| crystal | space group | system | theory | remark | result |
|---|---|---|---|---|---|
| ordered Ga₀.₇₅Al₀.₂₅P | P3m1 | neutral gallium monovacancy (VGa) (site 6 of 6), 48-atom simulation cell, with respect to the elemental phases | LDA | doubtful: it includes the strain energy of another functional's geometry | E_f 4.6 eV |
| Mg2CdZnO4 | Pm | Ag substituting for Cd (site 1 of 2), 1 in 4 | r2SCAN+rVV10 | doubtful: it includes the strain energy of another functional's geometry | substitutional energy 3.1 eV |
| ScZrIn | - | (100)-oriented film, ~8 Å thick | r2SCAN | - | calculated energy band gap 0.0 eV |
| Mg₃Bi₂ (trimagnesium dibismuthide) | R3̄c | (0001) facet, slab thickness = 8.6 Å | LAK | - | calculated minimum direct band gap 1.089 eV |
| AuAgF5 | C2/c | Cd substituting for Ag, 1 in 4 | SevenNet-0+D3(BJ) (machine-learned potential) | - | substitutional energy -3.2 eV |
| TaCoNi | I4mm | - | PET-OMat-S (machine-learned potential) | - | ΔE_f -0.2 eV/atom |
| TiHfZrTaSe₈ | P2/m | - | r2SCAN+D3(BJ)+SOC | - | electronic density of states near the Fermi level (within about 0.4 eV) 0.352 states/eV per atom; mixing enthalpy with respect to P2/m TiHf₂TaSe₈ and P2/m TiZr₂TaSe₈ 0.218 meV/atom |
| vacancy-ordered double perovskite Rb2ZrCl6 | Fm-3m | neutral Zr vacancy, 36-atom cell, from the pure elements | mBEEF | doubtful: it includes the strain energy of another functional's geometry | E_f 14.7 eV |
| Ca₅Ag₂Al | Fmmm | tin-on-aluminum substitution (SnAl), on 1 of 4 sublattice sites | PBEsol | - | electronic density of states near the Fermi level (within about 0.4 eV) 0.701 states/eV per atom |
| LuAlB2O6 | R-3 | Zn substituting for Al, 1 in 4 | DD-PBE0 | - | calculated largest energy gap near the Fermi level 7.384 eV; calculated E_gap (HOMO-LUMO) 0.000 eV; total spin magnetic moment of the cell 1 Bohr magnetons; max. atomic spin moment m_s 0.098 Bohr magnetons |
| KHSe₃ | P1̄ | (1 0 0) facet, slab thickness = 6.3 Å | PBEsol+D3(BJ) | - | ionization potential 4.4 eV |
| CdHg₂Se₂Te | Cmc2₁ | (1 0 0) facet, slab thickness = 19.8 Å | PBEsol | - | ionization potential 5.2 eV |